First-principles data

Task: estimate the DFT (LDA) result for β-quartz silica ([0001] axis strained uniaxially by +1.6%) (remark: doubtful).
Answer: mh* (harmonic average over directions) 2.460 m_e

Q: What does DFT (LDA) give for MgS (magnesium sulfide) in Cmcm?
A: The mh* (harmonic average over directions) is 0.763 m_e.

Q: What does DFT (LDA) give for C6H5ClN2 in P-1 (remark: doubtful)?
A: The mh* (harmonic average over directions) is 4.327 m_e.

Task: estimate the TASK result for C10H14O4Pt in P-1 (pressure: 1.5 GPa) (remark: doubtful).
Answer: mh* (harmonic average over directions) 2.174 m_e

Q: What does TASK give for BaSrAg2Sb2 in P-3m1?
A: The mh* (harmonic average over directions) is 0.111 m_e.

Task: estimate the DFT (LDA) result for CdS (cadmium sulfide) in R3m ([1-100] axis strained by +3%, remaining dimensions unchanged).
Answer: mh* (harmonic average over directions) 0.318 m_e, strain energy per atom 6.548 meV/atom and axial stress under uniaxial loading (tensile positive) 2.914 GPa
As measured, unstrained CdS (P63mc) has a hole mass of 0.8 m_e (300 K).

Task: estimate the DFT-PBEsol result for Ba3Hf2O7 in I4/mmm (remark: doubtful).
Answer: mh* (harmonic average over directions) 1.409 m_e

Q: What does rVV10 give for C4H12Si in Pnma?
A: The mh* (harmonic average over directions) is 2.084 m_e.

Q: What does MGGAC give for K2CdSnI6 in R3 (biaxial ε∥ = +2%, (0001) plane)?
A: The mh* (harmonic average over directions) is 0.860 m_e.

Task: estimate the r2SCAN+D3(BJ) result for CB4Cl6O in R3m (pressure: 1.5 GPa) (remark: doubtful).
Answer: mh* (harmonic average over directions) 5.654 m_e

Q: What does DFT-PBEsol give for a sheet of InBr3 (remark: doubtful)?
A: The mh* (harmonic average over directions) is 0.932 m_e.

Task: estimate the DFT-PBEsol result for Na3VSSe3 in R3m (remark: doubtful).
Answer: mh* (harmonic average over directions) 3.880 m_e

Task: estimate the GFN1-xTB (tight binding) result for brookite titanium dioxide (under biaxial strain of +1.5% in the (001) plane, other dimensions fixed).
Answer: mh* (harmonic average over directions) 2.848 m_e, strain energy per atom 4.380 meV/atom and average in-plane stress (tensile positive) 4.716 GPa
In experiments on unstrained TiO2 (anatase, I41/amd), the hole mass is 0.8 m_e (298 K).

Task: estimate the DFT-PBEsol result for Sc2InGaO6 in R3 (R3 order with 67% unlike pairs) (remark: doubtful).
Answer: mh* (harmonic average over directions) 2.164 m_e

Q: What does DFT-PBEsol give for alpha-UCdO4 (under biaxial strain of +4.5% in the (0001) plane, other dimensions fixed)?
A: The mh* (harmonic average over directions) is 1.843 m_e, the strain energy per atom is 53.34 meV/atom and the average in-plane stress (tensile positive) is 13.34 GPa.

Q: What does DFT-r2SCAN give for C4H10Se in P1 (biaxial ε∥ = +1%, (010) plane)?
A: The mh* (harmonic average over directions) is 4.040 m_e.

Q: What does DFT-PBEsol give for Li2HCl in R-3m (biaxial ε∥ = +3%, (0001) plane)?
A: The mh* (harmonic average over directions) is 0.760 m_e, the strain energy per atom is 4.797 meV/atom and the average in-plane stress (tensile positive) is 2.363 GPa.

Task: estimate the SOGGA result for InGeS3 in C2/m (pressure: 1 GPa) (remark: doubtful).
Answer: mh* (harmonic average over directions) 0.722 m_e

Task: estimate the r2SCAN+D4 result for SbCl5 (antimony pentachloride) in P63/mmc (pressure: 1.5 GPa) (remark: doubtful).
Answer: mh* (harmonic average over directions) 3.228 m_e

Task: estimate the DFT-HSE06 result for ilmenite-type zinc metatitanate (biaxial ε∥ = +1%, (0001) plane) (remark: doubtful).
Answer: mh* (harmonic average over directions) 1.387 m_e

Q: What does DFT-PBEsol give for Ca2CdPSb in Cmc21 ([100] axis strained uniaxially by +0.5%)?
A: The mh* (harmonic average over directions) is 0.475 m_e, the strain energy per atom is 0.144 meV/atom and the axial stress under uniaxial loading (tensile positive) is 0.411 GPa.

Task: estimate the DFT-PBEsol result for NaScAg2Cl6 in R3 (pressure: 6 GPa) (remark: doubtful).
Answer: mh* (harmonic average over directions) 2.485 m_e

Task: estimate the vdW-DF-cx result for Mg2CdZnO4 in P3m1 (+2.4% biaxial strain in the (0001) plane).
Answer: mh* (harmonic average over directions) 0.942 m_e, strain energy per atom 5.619 meV/atom and average in-plane stress (tensile positive) 2.583 GPa

Q: What does mBEEF give for YNbIr2Sb2 in Pmn21?
A: The mh* (harmonic average over directions) is 0.754 m_e.

Q: What does HSE06+D3 give for AsCl5 (arsenic pentachloride) in P21/c (same cell size and shape as SbCl5) (remark: doubtful)?
A: The mh* (harmonic average over directions) is 6.609 m_e.

Q: What does DFT-PBEsol give for Li4TiS4 in I-42m?
A: The mh* (harmonic average over directions) is 1.656 m_e, the G_Hill is 13.58 GPa, the Young's modulus E in the Hill approximation is 34.94 GPa, the C11 is 60.80 GPa and the C12 is 15.35 GPa.

Q: What does DFT-r2SCAN give for Lu2C3N6 in C2/m (remark: doubtful)?
A: The mh* (harmonic average over directions) is 1.433 m_e.

Task: estimate the r2SCAN+D3(BJ)-ATM result for C2H6N4Se2 in P21/c (pressure: 4.5 GPa) (remark: doubtful).
Answer: mh* (harmonic average over directions) 1.460 m_e

Q: What does r2SCAN+rVV10 give for SnH3BrClF in Pnma?
A: The mh* (harmonic average over directions) is 2.892 m_e.

Q: What does r2SCAN+D4 give for C8H4As2 in P21/c?
A: The mh* (harmonic average over directions) is 1.662 m_e.

Task: estimate the rVV10 result for C6H22Br4N2Sn in P-1 (pressure: 1 GPa).
Answer: mh* (harmonic average over directions) 2.026 m_e

Q: What does DFT (LDA) give for LiH3O2 in C2/m (biaxial ε∥ = +0.75%, (001) plane) (remark: doubtful)?
A: The mh* (harmonic average over directions) is 2.734 m_e.